Within HISS+SOC, BeSiBi2 in I-42d is found to have a theoretical energy gap of 0.28 eV.
Mg$_2$Cd$_2$ZnTe$_5$ in R3m was studied in DFT-PBEsol, where its E$_f$ equals -0.55 eV atom⁻¹.